We ran r2SCAN meta-GGA on Sᵢ diffusion in Ni₂Si (Pnma, #62) (transition state (highest barrier) for (001) in-plane diffusion, S surrounded by 4 Ni and 2 Si, host Si off its lattice positions) and found that its minimum S-Ni distance is 2.01 Å, its minimum S-Si distance is 2.05 Å, its S–vacancy distance (vacancy on the nearest ideal Si site) is 1.09 Å and its S jump distance is 1.26 Å.